First-principles data

According to LDA, silver tantalate (Pm-3m, cubic) (-2% equibiaxial strain in (001)) (remark: doubtful) has a harmonic average of the effective mass of holes over crystal directions of 1.496 mₑ.
At the SevenNet-0 (machine-learned potential) level, HfSn3O8 (Cmmm, orthorhombic) (under biaxial strain of -1.5% in the (001) plane, other dimensions fixed) shows a strain energy of 6.783 meV atom⁻¹ and an avg. in-plane stress (+ = tension) of -5.967 GPa.
According to PBEsol, ordered ZnS0.5Se0.5 (P3m1, trigonal) (+3% equibiaxial strain in (11-20)) has a calculated band gap of 1.01 eV.
At the PBEsol level, CsBiO3 (Pm-3m, cubic) (uniaxially strained by -0.8% along [001]) shows a cell volume per atom of 16.3 Å³/atom.
According to PBE, HfNbN2 (P4/mmm, tetragonal) has a cell volume per atom of 11.4 Å³/atom.
According to r²SCAN+rVV10, AgInBi (Imm2, orthorhombic) (uniaxially strained by +1% along [010]) has an electronic DOS in a window of about ±0.2 eV centered on the Fermi energy of 0.404 states/eV per atom and a Fermi velocity averaged over the Fermi surface of 10.10 10⁵ m/s.
According to PBE, BaYAu2O5 (P4/mmm, tetragonal) has a cell volume per atom of 15.9 Å³/atom.
At the MACE-MPA-0 (machine-learned potential) level, ordered CdSe0.25Te0.75 (P3m1, trigonal) (+2% equibiaxial strain in (0001)) shows a cell volume per atom of 36.1 Å³/atom.
At the PBEsol level, Zr4CSb4 (I4/mmm, tetragonal) shows a density ρ of 5.335 g/cm^3, a nearest-neighbor distance averaged over all atoms of 2.635 Å, a lattice constant a of 4.555 Å, a lattice constant c of 25.92 Å and an average Sb-site bond length (first coordination sphere) of 2.918 Å.
At the LDA level, ordered Hf0.5Zr0.5 (P-6m2, hexagonal) (-1.5% equibiaxial strain in (0001)) shows an electronic DOS in a window of about ±0.2 eV centered on the Fermi energy of 1.044 states/eV per atom and a Fermi velocity averaged over the Fermi surface of 3.111 10⁵ m/s.
At the PBEsol level, InBN2 (P3m1, trigonal) shows an electron effective mass of 0.16 mₑ.
At the PBE level, AlB2N3 (Fmm2) (at 0.5 GPa) shows an electron effective mass of 0.48 mₑ.
According to r²SCAN, Cr2S3O10 (P21/m, monoclinic) has a largest atomic spin magnetic moment of 3.730 Bohr magnetons.
At the rev-vdW-DF2 level, PbCdTe2 (P-6m2, hexagonal) (remark: doubtful) shows an electronic DOS in a window of about ±0.2 eV centered on the Fermi energy of 0.353 states/eV per atom.
At the PBEsol level, MgSnO2 (P4mm, tetragonal) (remark: doubtful: it includes the strain energy of another functional's geometry) shows an E_f of -1.81 eV atom⁻¹.
According to r²SCAN, 3R-CuRhO2 (+1.5% shear, axes [0001] and [1-100]) (remark: doubtful) has an electron effective mass of 0.56 mₑ.